Computed values

r2SCAN+U run on NiSrBaPoO₆ (I-4) finished: volume = 13.7 Å³ per atom
HSEsol run on NaBeSb (P-6m2) finished: energy of formation = -0.23 eV per atom